DFT results

Fe5CoPt6 (Immm) / PET-OMat-S (machine-learned potential) / formation enthalpy -0.22 eV per atom
La2Rh4CuBi3 (P-4m2) / PBEsol / formation enthalpy -0.45 eV per atom
tetragonal Ba3ZnN2O (P4/mmm, tetragonal) / SevenNet-l3i5 (machine-learned potential) / formation enthalpy -1.05 eV per atom
rhombohedral PbHg2ZnTe4 (R3m, rhombohedral) / TM (remark: doubtful: it includes the strain energy of another functional's geometry) / formation enthalpy -0.10 eV per atom
Pt3AgRh4 (P2/m) / PBEsol / formation enthalpy 0.04 eV per atom
monoclinic Pd2GeO6 (C2/m, monoclinic) / r2SCAN+D3(BJ) / formation enthalpy -0.90 eV per atom
monoclinic Ag2BiTlSe4 (C2/m, monoclinic) / PBEsol / formation enthalpy -0.21 eV per atom
hexagonal RhAl3 (P6_3/mmc, hexagonal) / OFR2 / formation enthalpy -0.65 eV per atom
orthorhombic Cs2GeClBr3 (Immm, orthorhombic) / GAM / formation enthalpy -1.43 eV per atom
Sc4SnGeSe2 (P2/m) / PBEsol / formation enthalpy -1.20 eV per atom
cubic TiCoPtAl (F-43m, cubic) / MACE-MPA-0 (machine-learned potential) / formation enthalpy -0.76 eV per atom
monoclinic TiCo2NiSi4 (Pm, monoclinic) / WC (remark: doubtful: it includes the strain energy of another functional's geometry) / formation enthalpy -0.45 eV per atom
rhombohedral NaSc2AsO6 (R3, rhombohedral) / HSE06 / formation enthalpy -2.62 eV per atom
CaRuO4 (I41/amd) / HSE06 / formation enthalpy -1.61 eV per atom
monoclinic MgSn5Se6 (C2/m, monoclinic) / r2SCAN / formation enthalpy -0.56 eV per atom
cubic ScAgZnAl (F-43m, cubic) / MACE-MPA-0 (machine-learned potential) / formation enthalpy -0.32 eV per atom
rhombohedral Cd2Hg2SeTe3 (R-3m, rhombohedral) / r2SCAN / formation enthalpy -0.22 eV per atom
Mg3P2 (C2/m) / PBEsol (remark: doubtful: two programs disagree under PBEsol) / formation enthalpy -0.64 eV per atom; vs experiment: Mg3P2 (Ia-3): formation enthalpy -464.42 kJ/mol (298 K)
monoclinic HgCdZn2TeSe3 (Pm, monoclinic) / PBEsol / formation enthalpy -0.43 eV per atom
orthorhombic Al2In2NPAs2 (Amm2, orthorhombic) / PET-OMAD-S (machine-learned potential) / formation enthalpy -0.27 eV per atom
tetragonal CuMg5 (P4/mmm, tetragonal) / SevenNet-0 (machine-learned potential) / formation enthalpy -0.02 eV per atom
tetragonal LuAuAg (I4mm, tetragonal) / HSE06 / formation enthalpy -0.64 eV per atom
SrCd3Ga2 (P6/mmm) / r2SCAN / formation enthalpy -0.20 eV per atom
tetragonal Cu8Ga (I4/mmm, tetragonal) / r2SCAN+rVV10 / formation enthalpy -0.05 eV per atom